Calculated properties

| formula | system | theory | remark | maximum rise in energy from any state to a later one on the full reaction and desorption profile [eV] |
|---|---|---|---|---|
| α-cristobalite SiO2(101) with 4.9 single silanols per nm² | reaction O-In(NMe2)2* + NH3 → O-In(NH2)(NMe2)* + HNMe2 (co-reactant's ligand exchange; following O-H* + In(NMe2)3 → O-In(NMe2)2* + HNMe2; the grafted In is bonded to one O and one OH of the surface), 1.63 nm² cell | RPBE//r2SCAN+rVV10 | r2SCAN+rVV10 missed its lab check on barriers; a barrierless path may exist; a higher saddle may lie on the way; a lower path may exist; the path ends above the lowest product, and the step's own rise may be far lower; the saddle covers only a later part of the step; the starting surface has a lower form | 0.75 |